First-principles data

DD-r2SCANH run on Ba2GdSbO6 (P4/mmm), P4/mmm order with 67% unlike pairs finished: largest single-site spin moment (m_max) = 6.789 Bohr magnetons
optB88-vdW run on NbMoB2 (Amm2) finished: mean density of states in a window of roughly ±0.2 eV centred on EF = 0.398 states/eV per atom, mean Fermi velocity ⟨vF⟩ = 5.405 10⁵ m/s
GGA-PBEsol run on ZnSnAsP (I212121), +1.2% uniaxial strain along [100] (remark: doubtful: the gap is so narrow that the bands may be inverted) finished: effective mass of electrons = 0.03 mₑ
r²SCAN run on V3Cr5 (P4/mmm), +2% biaxial strain in the (110) plane, other dimensions held (remark: doubtful) finished: energy relative to the unstrained structure = 15.69 meV/atom